Relaxed structures from a DFT study of the reaction Hf(NMe2)4 → Hf(NMe2)3* + NMe2* (dissociative adsorption) on Mo(110), with half a layer of O in threefold hollows (2×1)

They can include metastable forms and reference structures, such as a clean host or a free molecule. Learned potentials proposed many of the starting structures, and made any amorphous part.

A slab (C8H24HfMo64N4O8), relaxed in r2SCAN+rVV10 with the first 32 atoms held:
109
Lattice="10.8912 0 0 -3.6304 10.2683 0 0 0 25" pbc="T T F"
Mo 0.908 1.284 6
Mo 3.63 1.284 6
Mo 6.353 1.284 6
Mo 9.076 1.284 6
Mo 0 3.851 6
Mo 2.723 3.851 6
Mo 5.446 3.851 6
Mo 8.168 3.851 6
Mo -0.908 6.418 6
Mo 1.815 6.418 6
Mo 4.538 6.418 6
Mo 7.261 6.418 6
Mo -1.815 8.985 6
Mo 0.908 8.985 6
Mo 3.63 8.985 6
Mo 6.353 8.985 6
Mo 0 0 8.223
Mo 2.723 0 8.223
Mo 5.446 0 8.223
Mo 8.168 0 8.223
Mo -0.908 2.567 8.223
Mo 1.815 2.567 8.223
Mo 4.538 2.567 8.223
Mo 7.261 2.567 8.223
Mo -1.815 5.134 8.223
Mo 0.908 5.134 8.223
Mo 3.63 5.134 8.223
Mo 6.353 5.134 8.223
Mo -2.723 7.701 8.223
Mo 0 7.701 8.223
Mo 2.723 7.701 8.223
Mo 5.446 7.701 8.223
Mo 3.608 1.289 10.415
Mo 9.052 1.299 10.422
Mo 2.714 3.876 10.444
Mo 8.142 3.874 10.436
Mo 1.83 6.416 10.445
Mo 7.263 6.42 10.446
Mo 0.893 9.005 10.42
Mo 6.335 9.013 10.407
Mo 0.902 1.293 10.478
Mo 6.344 1.291 10.482
Mo -0.02 3.876 10.484
Mo 5.421 3.874 10.492
Mo -0.903 6.426 10.487
Mo 4.552 6.422 10.498
Mo -1.822 8.995 10.469
Mo 3.621 8.995 10.477
Mo 5.332 0.067 12.628
Mo 10.779 0.067 12.632
Mo 4.388 2.631 12.591
Mo 9.824 2.641 12.597
Mo 2.62 7.765 12.602
Mo 8.068 7.834 12.584
Mo 1.795 2.515 12.673
Mo 7.226 2.53 12.682
Mo 0.907 5.086 12.674
Mo 6.422 5.155 12.718
Mo 0.025 7.654 12.67
Mo 5.458 7.692 12.652
Mo -0.882 10.243 12.68
Mo 4.548 10.243 12.686
Mo 8.928 5.157 12.758
Mo 3.457 5.102 12.874
O 1.288 0.89 13.813
O 6.749 0.902 13.816
O 0.356 3.448 13.793
O -0.439 6.055 13.845
O -1.362 8.626 13.792
O 4.049 8.616 13.799
O 5.787 3.469 13.905
O 5.096 6.145 13.95
N 7.729 5.276 14.813
H 7.501 7.387 14.984
N 3.285 4.714 15.132
H 3.098 2.599 15.267
H 8.167 3.229 15.273
H -1.334 4.334 15.424
H 1.506 5.847 15.442
H -1.774 6.785 15.419
H 3.002 6.814 15.395
C 8.049 6.566 15.466
H 5.016 1.706 15.601
H 1.6 3.483 15.576
C 8.475 4.235 15.57
C 2.683 3.504 15.72
Hf 5.47 4.825 15.651
C 2.566 5.868 15.723
H 5.535 7.929 15.786
H 7.738 6.554 16.517
H 6.378 1.213 16.593
C 5.462 1.821 16.589
H 8.284 4.346 16.645
H 2.89 3.463 16.797
H 2.623 5.834 16.818
C 5.308 7.709 16.829
N 5.753 3.212 16.886
N 5.249 6.279 17.08
H 4.341 8.184 17.05
H 4.771 1.392 17.329
H 6.066 8.2 17.458
H 7.374 2.675 18.125
C 6.46 3.289 18.152
H 6.754 4.313 18.389
C 4.793 6.05 18.44
H 4.593 4.994 18.621
H 3.863 6.604 18.632
H 5.847 2.914 18.986
H 5.527 6.395 19.183

A slab (C8H24HfMo64N4O8), relaxed in r2SCAN+rVV10 with the first 32 atoms held:
109
Lattice="10.8912 0 0 -3.6304 10.2683 0 0 0 25" pbc="T T F"
Mo 0.908 1.284 6
Mo 3.63 1.284 6
Mo 6.353 1.284 6
Mo 9.076 1.284 6
Mo 0 3.851 6
Mo 2.723 3.851 6
Mo 5.446 3.851 6
Mo 8.168 3.851 6
Mo -0.908 6.418 6
Mo 1.815 6.418 6
Mo 4.538 6.418 6
Mo 7.261 6.418 6
Mo -1.815 8.985 6
Mo 0.908 8.985 6
Mo 3.63 8.985 6
Mo 6.353 8.985 6
Mo 0 0 8.223
Mo 2.723 0 8.223
Mo 5.446 0 8.223
Mo 8.168 0 8.223
Mo -0.908 2.567 8.223
Mo 1.815 2.567 8.223
Mo 4.538 2.567 8.223
Mo 7.261 2.567 8.223
Mo -1.815 5.134 8.223
Mo 0.908 5.134 8.223
Mo 3.63 5.134 8.223
Mo 6.353 5.134 8.223
Mo -2.723 7.701 8.223
Mo 0 7.701 8.223
Mo 2.723 7.701 8.223
Mo 5.446 7.701 8.223
Mo 3.611 1.298 10.421
Mo 9.055 1.293 10.413
Mo 2.716 3.871 10.433
Mo 8.132 3.876 10.438
Mo 1.821 6.423 10.438
Mo 0.892 9.012 10.416
Mo 6.337 9 10.413
Mo 0.905 1.288 10.474
Mo 6.346 1.296 10.484
Mo -0.016 3.87 10.464
Mo 5.418 3.868 10.504
Mo -0.896 6.43 10.479
Mo 4.556 6.414 10.512
Mo 7.258 6.413 10.464
Mo -1.821 8.996 10.47
Mo 3.624 8.992 10.476
Mo 5.337 0.082 12.615
Mo 10.793 0.053 12.63
Mo 9.83 2.633 12.57
Mo 4.405 2.697 12.637
Mo 2.613 7.809 12.592
Mo 8.064 7.821 12.603
Mo 1.809 2.518 12.673
Mo 7.234 2.522 12.689
Mo 0.903 5.099 12.662
Mo 8.99 5.151 12.738
Mo 5.444 7.64 12.683
Mo 0.02 7.667 12.658
Mo 4.571 10.236 12.677
Mo -0.872 10.252 12.681
Mo 6.442 5.131 12.819
Mo 3.443 5.155 12.793
O 1.292 0.899 13.813
O 6.777 0.883 13.807
O 0.345 3.434 13.753
O -1.35 8.638 13.795
O 4.081 8.628 13.8
O -0.404 6.065 13.854
O 5.83 3.413 14.015
O 5.028 6.06 14.005
N 7.867 5.288 14.547
H 7.433 7.364 14.799
H 8.134 3.22 15.041
N 2.759 5.181 15.146
H 3.169 7.273 15.21
C 7.964 6.537 15.307
H 1.447 6.839 15.336
H 5.27 1.346 15.381
C 8.229 4.212 15.488
Hf 4.8 4.517 15.528
H -1.885 6.826 15.46
H 1.931 3.265 15.6
C 2.468 6.549 15.616
H 0.777 4.607 15.673
H 9.271 4.334 15.811
C 1.809 4.312 15.872
H 3.709 0.92 16.117
H 5.001 7.577 16.163
C 4.669 1.433 16.283
H 7.462 6.424 16.267
H 7.594 4.249 16.384
N 4.476 2.825 16.647
H 2.532 6.6 16.711
H 1.982 4.419 16.949
H 5.194 0.889 17.083
N 5.402 5.713 17.085
C 5.285 7.164 17.131
H 6.237 7.632 17.421
H 2.846 2.392 17.927
C 3.828 2.886 17.947
H 4.54 7.48 17.874
H 3.681 3.917 18.274
H 6.125 4.155 18.306
C 6.027 5.24 18.308
H 7.032 5.673 18.433
H 4.432 2.373 18.709
H 5.445 5.531 19.195

A slab (C8H24HfMo64N4O8), relaxed in r2SCAN+rVV10 with the first 32 atoms held:
109
Lattice="10.8912 0 0 -3.6304 10.2683 0 0 0 25" pbc="T T F"
Mo 0.908 1.284 6
Mo 3.63 1.284 6
Mo 6.353 1.284 6
Mo 9.076 1.284 6
Mo 0 3.851 6
Mo 2.723 3.851 6
Mo 5.446 3.851 6
Mo 8.168 3.851 6
Mo -0.908 6.418 6
Mo 1.815 6.418 6
Mo 4.538 6.418 6
Mo 7.261 6.418 6
Mo -1.815 8.985 6
Mo 0.908 8.985 6
Mo 3.63 8.985 6
Mo 6.353 8.985 6
Mo 0 0 8.223
Mo 2.723 0 8.223
Mo 5.446 0 8.223
Mo 8.168 0 8.223
Mo -0.908 2.567 8.223
Mo 1.815 2.567 8.223
Mo 4.538 2.567 8.223
Mo 7.261 2.567 8.223
Mo -1.815 5.134 8.223
Mo 0.908 5.134 8.223
Mo 3.63 5.134 8.223
Mo 6.353 5.134 8.223
Mo -2.723 7.701 8.223
Mo 0 7.701 8.223
Mo 2.723 7.701 8.223
Mo 5.446 7.701 8.223
Mo 3.593 1.309 10.438
Mo 9.069 1.303 10.433
Mo 8.175 3.855 10.438
Mo 1.799 6.433 10.412
Mo 7.245 6.445 10.416
Mo 0.887 8.994 10.413
Mo 6.334 9 10.422
Mo 0.881 1.301 10.503
Mo 6.337 1.303 10.465
Mo 0.018 3.847 10.512
Mo 2.721 3.846 10.464
Mo 5.457 3.862 10.479
Mo -0.914 6.425 10.476
Mo 4.532 6.429 10.469
Mo -1.823 8.997 10.485
Mo 3.627 8.99 10.474
Mo 5.292 0.066 12.571
Mo 10.758 0.131 12.638
Mo 8.965 5.242 12.592
Mo 3.526 5.254 12.602
Mo 2.625 7.755 12.63
Mo 8.06 7.783 12.616
Mo 7.256 2.531 12.663
Mo 4.452 2.584 12.739
Mo 0.906 5.075 12.681
Mo 6.373 5.099 12.658
Mo 0.033 7.669 12.677
Mo 5.481 7.685 12.682
Mo -0.935 10.225 12.689
Mo 4.532 10.219 12.674
Mo 1.904 2.564 12.818
Mo 9.796 2.586 12.791
O 6.697 0.866 13.753
O -0.458 6.06 13.8
O 5.004 6.071 13.795
O -1.391 8.585 13.806
O 4.015 8.6 13.814
O 5.949 3.498 13.854
O 1.291 0.849 14.016
O 0.488 3.494 14.001
N 3.327 2.724 14.548
H 2.902 4.803 14.794
H 3.588 0.657 15.048
N 9.108 2.609 15.145
H -1.391 4.704 15.209
C 3.426 3.974 15.305
H 7.782 4.255 15.338
H -2.826 9.067 15.412
C 3.684 1.649 15.492
Hf 0.261 1.959 15.53
H 4.469 4.259 15.464
H 8.299 0.684 15.6
C 8.806 3.974 15.616
H 7.133 2.016 15.677
H 4.724 1.771 15.819
C 8.168 1.73 15.873
H 0.458 5.031 16.112
H 6.515 8.608 16.152
H 2.917 3.867 16.263
C 7.462 9.147 16.313
H 3.045 1.69 16.386
N -0.03 0.269 16.662
H 8.873 4.024 16.711
H 8.342 1.838 16.949
N 0.846 3.183 17.072
C 0.73 4.635 17.091
H -2.891 8.624 17.118
H 1.68 5.106 17.383
H -0.024 4.968 17.818
H 5.604 10.081 17.937
C 10.206 0.327 17.958
H 10.035 1.357 18.277
H 1.569 1.648 18.324
C 1.468 2.733 18.306
H 2.473 3.17 18.426
H 7.186 10.102 18.728
H 0.883 3.039 19.186

A slab (C8H24HfMo64N4O8), relaxed in r2SCAN+rVV10 with the first 32 atoms held:
109
Lattice="10.8912 0 0 -3.6304 10.2683 0 0 0 25" pbc="T T F"
Mo 0.908 1.284 6
Mo 3.63 1.284 6
Mo 6.353 1.284 6
Mo 9.076 1.284 6
Mo 0 3.851 6
Mo 2.723 3.851 6
Mo 5.446 3.851 6
Mo 8.168 3.851 6
Mo -0.908 6.418 6
Mo 1.815 6.418 6
Mo 4.538 6.418 6
Mo 7.261 6.418 6
Mo -1.815 8.985 6
Mo 0.908 8.985 6
Mo 3.63 8.985 6
Mo 6.353 8.985 6
Mo 0 0 8.223
Mo 2.723 0 8.223
Mo 5.446 0 8.223
Mo 8.168 0 8.223
Mo -0.908 2.567 8.223
Mo 1.815 2.567 8.223
Mo 4.538 2.567 8.223
Mo 7.261 2.567 8.223
Mo -1.815 5.134 8.223
Mo 0.908 5.134 8.223
Mo 3.63 5.134 8.223
Mo 6.353 5.134 8.223
Mo -2.723 7.701 8.223
Mo 0 7.701 8.223
Mo 2.723 7.701 8.223
Mo 5.446 7.701 8.223
Mo 3.611 1.298 10.421
Mo 9.055 1.293 10.413
Mo 2.716 3.871 10.433
Mo 8.131 3.876 10.438
Mo 1.821 6.422 10.438
Mo 0.892 9.012 10.415
Mo 6.337 9 10.413
Mo 0.905 1.288 10.474
Mo 6.345 1.296 10.485
Mo -0.016 3.869 10.464
Mo 5.418 3.869 10.503
Mo -0.896 6.43 10.479
Mo 4.556 6.414 10.512
Mo 7.259 6.413 10.464
Mo -1.821 8.996 10.469
Mo 3.624 8.992 10.476
Mo 5.337 0.081 12.615
Mo 10.793 0.053 12.631
Mo 9.829 2.633 12.57
Mo 4.404 2.697 12.637
Mo 2.612 7.809 12.592
Mo 8.063 7.821 12.603
Mo 1.809 2.518 12.673
Mo 7.234 2.523 12.688
Mo 0.902 5.098 12.662
Mo 8.99 5.151 12.739
Mo 5.444 7.641 12.682
Mo 0.02 7.666 12.658
Mo 4.57 10.236 12.677
Mo -0.872 10.252 12.681
Mo 6.442 5.131 12.818
Mo 3.442 5.154 12.793
O 1.292 0.899 13.813
O 6.776 0.883 13.806
O 0.344 3.433 13.753
O -1.349 8.638 13.795
O 4.08 8.628 13.8
O -0.403 6.065 13.854
O 5.83 3.413 14.015
O 5.027 6.06 14.004
N 7.867 5.289 14.548
H 7.435 7.366 14.798
H 8.127 3.221 15.046
N 2.758 5.18 15.146
H 3.164 7.273 15.211
C 7.965 6.539 15.306
H 1.442 6.835 15.338
H 5.297 1.348 15.392
C 8.229 4.213 15.49
Hf 4.8 4.519 15.528
H -1.884 6.828 15.46
H 1.936 3.261 15.599
C 2.464 6.547 15.617
H 0.778 4.6 15.673
H 9.272 4.332 15.808
C 1.811 4.308 15.871
H 3.732 0.915 16.119
H 5 7.582 16.153
C 4.689 1.433 16.29
H 7.462 6.428 16.267
H 7.597 4.256 16.388
N 4.485 2.826 16.649
H 2.53 6.597 16.712
H 1.984 4.415 16.948
H 5.211 0.895 17.095
N 5.398 5.72 17.082
C 5.282 7.172 17.123
H 6.234 7.639 17.413
H 2.854 2.386 17.925
C 3.833 2.887 17.946
H 4.535 7.491 17.863
H 3.677 3.918 18.27
H 6.119 4.166 18.31
C 6.022 5.252 18.308
H 7.027 5.685 18.432
H 4.438 2.38 18.713
H 5.438 5.546 19.193

A slab (C8H24HfMo64N4O8), relaxed in r2SCAN+rVV10 with the first 32 atoms held:
109
Lattice="10.8912 0 0 -3.6304 10.2683 0 0 0 25" pbc="T T F"
Mo 0.908 1.284 6
Mo 3.63 1.284 6
Mo 6.353 1.284 6
Mo 9.076 1.284 6
Mo 0 3.851 6
Mo 2.723 3.851 6
Mo 5.446 3.851 6
Mo 8.168 3.851 6
Mo -0.908 6.418 6
Mo 1.815 6.418 6
Mo 4.538 6.418 6
Mo 7.261 6.418 6
Mo -1.815 8.985 6
Mo 0.908 8.985 6
Mo 3.63 8.985 6
Mo 6.353 8.985 6
Mo 0 0 8.223
Mo 2.723 0 8.223
Mo 5.446 0 8.223
Mo 8.168 0 8.223
Mo -0.908 2.567 8.223
Mo 1.815 2.567 8.223
Mo 4.538 2.567 8.223
Mo 7.261 2.567 8.223
Mo -1.815 5.134 8.223
Mo 0.908 5.134 8.223
Mo 3.63 5.134 8.223
Mo 6.353 5.134 8.223
Mo -2.723 7.701 8.223
Mo 0 7.701 8.223
Mo 2.723 7.701 8.223
Mo 5.446 7.701 8.223
Mo 3.626 1.314 10.449
Mo 9.054 1.295 10.403
Mo 8.155 3.872 10.413
Mo 1.797 6.435 10.414
Mo 7.233 6.454 10.439
Mo 0.896 8.997 10.428
Mo 0.903 1.295 10.468
Mo 6.331 1.31 10.488
Mo 2.725 3.848 10.453
Mo -0.007 3.86 10.468
Mo 5.448 3.859 10.492
Mo -0.919 6.442 10.484
Mo 4.524 6.418 10.46
Mo -1.806 8.994 10.493
Mo 3.633 8.979 10.482
Mo 6.348 8.979 10.456
Mo 5.329 0.082 12.613
Mo 10.764 0.099 12.574
Mo 9.855 2.642 12.61
Mo 6.362 5.101 12.635
Mo 8.97 5.247 12.601
Mo 3.517 5.258 12.58
Mo 2.636 7.787 12.631
Mo 1.8 2.524 12.669
Mo 7.289 2.537 12.659
Mo 0.939 5.11 12.684
Mo 0.028 7.679 12.692
Mo -0.895 10.219 12.674
Mo 4.533 10.23 12.656
Mo 5.496 7.645 12.835
Mo 8.086 7.752 12.769
Mo 4.355 2.595 12.867
O 1.318 0.89 13.781
O 6.797 0.913 13.798
O 0.371 3.469 13.79
O -0.488 6.034 13.814
O 4.026 8.637 13.845
O 6.026 3.509 13.936
O -1.322 8.633 13.883
O 4.959 5.891 14.015
N 6.868 7.987 14.523
H 6.317 10.056 14.674
H 7.401 5.996 15.067
N 3.854 2.595 15.242
C 6.713 9.224 15.286
H 5.512 1.282 15.497
H 1.993 3.597 15.502
Hf 4.954 4.437 15.548
C 7.211 6.971 15.523
H 3.926 0.492 15.552
H 1.895 1.833 15.603
H 3.395 7.297 15.581
H 7.354 2.487 15.741
H -3.223 9.543 15.715
C 4.484 1.398 15.831
C 2.509 2.702 15.845
H 8.128 7.262 16.049
H 5.969 9.087 16.081
H 6.403 6.876 16.263
H 8.503 3.638 16.439
H 1.955 6.683 16.419
C 3.044 6.827 16.498
C 7.551 3.111 16.612
N 3.733 5.576 16.732
H 4.477 1.469 16.928
H 2.602 2.749 16.936
N 6.464 4.045 16.863
H 3.218 7.533 17.325
H 7.698 2.445 17.474
C 3.375 5.033 18.031
H 7.708 5.342 17.979
H 2.299 4.813 18.096
C 6.749 4.808 18.065
H 3.918 4.104 18.239
H 5.97 5.546 18.258
H 3.615 5.74 18.839
H 6.827 4.15 18.942

A slab (C8H24HfMo64N4O8), relaxed in r2SCAN+rVV10 with the first 32 atoms held:
109
Lattice="10.8912 0 0 -3.6304 10.2683 0 0 0 25" pbc="T T F"
Mo 0.908 1.284 6
Mo 3.63 1.284 6
Mo 6.353 1.284 6
Mo 9.076 1.284 6
Mo 0 3.851 6
Mo 2.723 3.851 6
Mo 5.446 3.851 6
Mo 8.168 3.851 6
Mo -0.908 6.418 6
Mo 1.815 6.418 6
Mo 4.538 6.418 6
Mo 7.261 6.418 6
Mo -1.815 8.985 6
Mo 0.908 8.985 6
Mo 3.63 8.985 6
Mo 6.353 8.985 6
Mo 0 0 8.223
Mo 2.723 0 8.223
Mo 5.446 0 8.223
Mo 8.168 0 8.223
Mo -0.908 2.567 8.223
Mo 1.815 2.567 8.223
Mo 4.538 2.567 8.223
Mo 7.261 2.567 8.223
Mo -1.815 5.134 8.223
Mo 0.908 5.134 8.223
Mo 3.63 5.134 8.223
Mo 6.353 5.134 8.223
Mo -2.723 7.701 8.223
Mo 0 7.701 8.223
Mo 2.723 7.701 8.223
Mo 5.446 7.701 8.223
Mo 9.054 1.292 10.406
Mo 8.157 3.87 10.411
Mo 1.796 6.438 10.412
Mo 7.233 6.455 10.435
Mo 0.895 8.999 10.43
Mo 0.903 1.294 10.472
Mo 3.626 1.315 10.451
Mo 6.332 1.309 10.491
Mo 2.725 3.848 10.45
Mo -0.006 3.86 10.466
Mo 5.448 3.856 10.488
Mo -0.92 6.444 10.482
Mo 4.522 6.42 10.458
Mo -1.806 8.997 10.495
Mo 3.633 8.979 10.488
Mo 6.347 8.981 10.461
Mo 5.327 0.086 12.615
Mo 10.766 0.103 12.584
Mo 9.855 2.637 12.609
Mo 6.364 5.102 12.618
Mo 3.516 5.256 12.565
Mo 8.972 5.251 12.596
Mo 2.637 7.79 12.638
Mo 1.803 2.526 12.67
Mo 7.292 2.531 12.664
Mo 0.933 5.109 12.672
Mo 0.026 7.681 12.692
Mo -0.895 10.223 12.68
Mo 4.531 10.224 12.671
Mo 5.493 7.646 12.838
Mo 8.085 7.749 12.771
Mo 4.362 2.611 12.862
O 1.324 0.898 13.795
O 6.788 0.914 13.806
O 0.368 3.469 13.786
O -0.483 6.035 13.814
O 6.034 3.525 13.922
O -1.324 8.632 13.885
O 4.018 8.624 13.862
O 4.962 5.872 13.994
N 6.864 7.96 14.533
H 6.336 10.03 14.702
H 7.364 5.962 15.032
N 3.819 2.705 15.251
H 2.503 5.977 15.336
C 6.724 9.191 15.307
H 3.819 0.598 15.526
H 5.436 1.344 15.519
H 1.986 3.764 15.475
H 8.202 3.988 15.479
C 7.189 6.926 15.518
H 1.837 2.014 15.635
Hf 5.02 4.474 15.582
H -3.207 9.498 15.736
C 4.401 1.479 15.832
C 2.48 2.87 15.852
H 8.117 7.179 16.045
H 5.981 9.054 16.103
H 6.383 6.833 16.261
H 2.826 7.396 16.33
C 2.733 6.301 16.36
H 8.2 2.585 16.547
C 7.943 3.654 16.488
N 6.541 3.868 16.77
H 4.366 1.525 16.929
H 2.576 2.963 16.942
N 3.947 5.675 16.854
H 1.859 6.046 16.979
H 8.59 4.192 17.196
C 6.178 3.354 18.077
H 6.424 2.286 18.166
C 4.271 6.184 18.17
H 4.345 7.282 18.161
H 5.102 3.461 18.259
H 5.227 5.79 18.519
H 6.699 3.884 18.887
H 3.501 5.923 18.911

A slab (C8H24HfMo64N4O8), relaxed in r2SCAN+rVV10 with the first 32 atoms held:
109
Lattice="10.8912 0 0 -3.6304 10.2683 0 0 0 25" pbc="T T F"
Mo 0.908 1.284 6
Mo 3.63 1.284 6
Mo 6.353 1.284 6
Mo 9.076 1.284 6
Mo 0 3.851 6
Mo 2.723 3.851 6
Mo 5.446 3.851 6
Mo 8.168 3.851 6
Mo -0.908 6.418 6
Mo 1.815 6.418 6
Mo 4.538 6.418 6
Mo 7.261 6.418 6
Mo -1.815 8.985 6
Mo 0.908 8.985 6
Mo 3.63 8.985 6
Mo 6.353 8.985 6
Mo 0 0 8.223
Mo 2.723 0 8.223
Mo 5.446 0 8.223
Mo 8.168 0 8.223
Mo -0.908 2.567 8.223
Mo 1.815 2.567 8.223
Mo 4.538 2.567 8.223
Mo 7.261 2.567 8.223
Mo -1.815 5.134 8.223
Mo 0.908 5.134 8.223
Mo 3.63 5.134 8.223
Mo 6.353 5.134 8.223
Mo -2.723 7.701 8.223
Mo 0 7.701 8.223
Mo 2.723 7.701 8.223
Mo 5.446 7.701 8.223
Mo 3.627 1.313 10.45
Mo 9.05 1.299 10.41
Mo 8.152 3.869 10.415
Mo 1.795 6.436 10.413
Mo 7.234 6.455 10.434
Mo 0.897 8.997 10.429
Mo 6.346 8.98 10.449
Mo 0.902 1.295 10.466
Mo 6.33 1.311 10.492
Mo 2.728 3.846 10.455
Mo -0.008 3.86 10.471
Mo 5.45 3.858 10.494
Mo -0.918 6.441 10.482
Mo 4.527 6.423 10.457
Mo -1.804 8.995 10.487
Mo 3.633 8.98 10.484
Mo 5.333 0.08 12.617
Mo 10.764 0.095 12.569
Mo 9.848 2.649 12.617
Mo 6.359 5.091 12.637
Mo 8.967 5.234 12.601
Mo 3.504 5.26 12.568
Mo 2.637 7.784 12.636
Mo 1.802 2.521 12.667
Mo 7.275 2.547 12.681
Mo 0.934 5.106 12.686
Mo 0.027 7.674 12.691
Mo 8.086 7.762 12.75
Mo -0.897 10.215 12.672
Mo 4.535 10.225 12.66
Mo 5.501 7.651 12.83
Mo 4.359 2.56 12.893
O 1.302 0.888 13.768
O 6.808 0.909 13.796
O 0.381 3.462 13.8
O -0.502 6.031 13.813
O -1.321 8.633 13.879
O 4.021 8.629 13.851
O 5.988 3.544 13.966
O 4.967 5.917 13.973
N 6.896 7.965 14.522
H 6.328 10.02 14.715
H 7.417 5.96 15.014
N 3.985 2.411 15.225
C 6.751 9.189 15.306
H 1.891 2.768 15.376
Hf 4.64 4.465 15.462
C 7.366 6.95 15.472
H 4.662 0.439 15.631
H 5.942 1.656 15.619
H -3.175 9.514 15.708
H 2.389 1.136 15.801
H -2.515 7.207 15.815
C 4.91 1.477 15.899
C 2.675 2.19 15.858
H 7.535 3.508 15.853
H 1.064 6.136 15.954
H 3.003 7.499 15.976
H 6.04 9.031 16.126
H 1.156 4.391 16.162
N 3.01 5.39 16.263
H 6.707 6.891 16.346
H 4.574 6.836 16.403
C 1.583 5.333 16.495
C 3.495 6.731 16.587
H 2.722 2.475 16.918
C 7.338 3.875 16.862
H 4.811 1.582 16.987
N 5.983 4.382 16.989
H 8.082 4.656 17.085
H 7.516 3.048 17.564
H 1.357 5.459 17.564
H 3.332 6.968 17.648
C 5.757 4.886 18.33
H 4.723 5.206 18.459
H 6.416 5.738 18.562
H 5.964 4.109 19.079

A slab (C8H24HfMo64N4O8), relaxed in r2SCAN+rVV10 with the first 32 atoms held:
109
Lattice="10.8912 0 0 -3.6304 10.2683 0 0 0 25" pbc="T T F"
Mo 0.908 1.284 6
Mo 3.63 1.284 6
Mo 6.353 1.284 6
Mo 9.076 1.284 6
Mo 0 3.851 6
Mo 2.723 3.851 6
Mo 5.446 3.851 6
Mo 8.168 3.851 6
Mo -0.908 6.418 6
Mo 1.815 6.418 6
Mo 4.538 6.418 6
Mo 7.261 6.418 6
Mo -1.815 8.985 6
Mo 0.908 8.985 6
Mo 3.63 8.985 6
Mo 6.353 8.985 6
Mo 0 0 8.223
Mo 2.723 0 8.223
Mo 5.446 0 8.223
Mo 8.168 0 8.223
Mo -0.908 2.567 8.223
Mo 1.815 2.567 8.223
Mo 4.538 2.567 8.223
Mo 7.261 2.567 8.223
Mo -1.815 5.134 8.223
Mo 0.908 5.134 8.223
Mo 3.63 5.134 8.223
Mo 6.353 5.134 8.223
Mo -2.723 7.701 8.223
Mo 0 7.701 8.223
Mo 2.723 7.701 8.223
Mo 5.446 7.701 8.223
Mo 9.072 1.307 10.441
Mo 2.71 3.869 10.4
Mo 1.803 6.44 10.413
Mo 7.232 6.428 10.414
Mo 0.877 9.007 10.433
Mo 6.336 9 10.427
Mo 0.902 1.295 10.493
Mo 3.622 1.276 10.456
Mo 6.357 1.293 10.482
Mo 0.001 3.857 10.494
Mo 5.438 3.859 10.465
Mo 8.178 3.863 10.452
Mo -0.913 6.423 10.469
Mo 4.531 6.429 10.479
Mo -1.843 8.989 10.473
Mo 3.618 9.008 10.478
Mo 10.774 0.154 12.633
Mo 1.823 2.546 12.628
Mo 4.406 2.702 12.6
Mo 3.538 5.2 12.624
Mo 8.958 5.238 12.603
Mo -0.019 7.659 12.648
Mo 2.611 7.795 12.606
Mo 8.051 7.794 12.603
Mo 7.237 2.515 12.657
Mo 0.937 5.091 12.657
Mo 6.375 5.112 12.676
Mo 5.468 7.666 12.697
Mo 4.543 10.235 12.685
Mo 1.7 10.266 12.733
Mo -0.867 10.245 12.814
Mo 9.791 2.573 12.857
O 6.782 0.901 13.826
O 5.897 3.489 13.81
O -0.453 6.039 13.786
O 4.923 6.041 13.813
O -1.454 8.525 13.831
O 4.031 8.598 13.817
O 0.555 3.504 13.931
O 1.372 0.935 14.034
N 4.16 0.107 14.519
H 3.775 2.198 14.768
H 0.814 8.303 14.973
N 9.34 2.608 15.225
C 4.124 1.316 15.332
H 8.058 4.3 15.396
H -1.1 4.689 15.354
C 0.748 9.274 15.47
H 8.535 0.677 15.616
Hf 0.518 2.036 15.558
H -2.783 9.108 15.63
H 5.112 1.548 15.744
H 7.37 2.003 15.739
C 9.059 3.972 15.715
H 1.079 5.119 15.692
C 8.406 1.713 15.929
H 1.69 9.434 16.007
H 3.412 1.193 16.159
H 2.765 5.012 16.225
H -0.079 9.225 16.189
C 1.726 4.768 16.495
H 6.676 8.827 16.642
C -3.226 9.308 16.606
N 1.558 3.343 16.736
N 0.312 0.467 16.85
H 9.072 3.991 16.814
H 8.58 1.779 17.01
H 1.481 5.346 17.398
H -2.599 8.817 17.366
H 3.436 3.166 17.696
C 2.372 2.946 17.873
H 2.276 1.879 18.073
C -0.159 0.725 18.198
H 9.747 0.27 18.376
H -0.248 1.8 18.389
H 2.078 3.493 18.781
H 0.531 0.313 18.95
